| compound | space group | method | remark | highest optical phonon frequency at Γ [cm-1] |
|---|---|---|---|---|
| Sr2IrGe | Amm2 | DFT-PBEsol | without LO-TO splitting | 253 |
| GaInS2 | No. 15 | DFT-PBEsol | without LO-TO splitting | 376 |
| Al6Cu2CoRu | No. 156 | DFT-PBEsol | without LO-TO splitting | 392 |
| FeMn2Hf3 | No. 123 | SevenNet-l3i5 (machine-learned potential) | without LO-TO splitting | 250 |
| TiMnLaGe2 | No. 119 | DFT-PBEsol | without LO-TO splitting | 293 |
| Al2In3P5 | No. 5 | MACE-MPA-0+D3(BJ) (machine-learned potential) | without LO-TO splitting | 422 |
| SnPdScLi | No. 216 | DFT-PBEsol | without LO-TO splitting | 371 |
| In2S2Se | No. 166 | rVV10 | without LO-TO splitting | 265 |
| CsBaIrH6 | F-43m | MACE-MPA-0 (machine-learned potential) | without LO-TO splitting | 1953 |
| Sn2HfSiO8 | No. 71 | MACE-MPA-0+D3(BJ) (machine-learned potential) | without LO-TO splitting | 829 |
| MnCo3Al2 | P4/mmm | DFT-PBEsol | without LO-TO splitting | 387 |
| Mo2V | No. 63 | PET-MAD-S 1.6 (machine-learned potential) | without LO-TO splitting | 261 |
| Co2PtPd | P4/mmm | SevenNet-l3i5 (machine-learned potential) | without LO-TO splitting | 270 |
| Co2RhMo | No. 156 | SevenNet-l3i5 (machine-learned potential) | without LO-TO splitting | 277 |
| Ni2PdPt2Fe5 | No. 47 | PET-OMat-S (machine-learned potential) | without LO-TO splitting | 262 |
| V4N2PAs | P-6m2 | PET-OMat-S (machine-learned potential) | without LO-TO splitting | 559 |
| GaCuNb4C2 | No. 187 | DFT-PBEsol | without LO-TO splitting | 653 |
| AuPd5 | No. 12 | PET-OMat-S (machine-learned potential) | without LO-TO splitting | 202 |
| Zn2Mg2BaGe2 | No. 166 | DFT-PBEsol | without LO-TO splitting | 285 |
| PdRu4Ti5 | No. 123 | PET-OMat-S (machine-learned potential) | without LO-TO splitting | 347 |
| AgPd5Ca6 | No. 65 | DFT-PBEsol | without LO-TO splitting | 244 |
| MgCd2Zn2Se5 | R3m | DFT-PBEsol | without LO-TO splitting | 308 |
| In8Sr | No. 139 | DFT-PBEsol | without LO-TO splitting | 124 |
| BiSnIn2Au | No. 156 | DFT-PBEsol | without LO-TO splitting | 135 |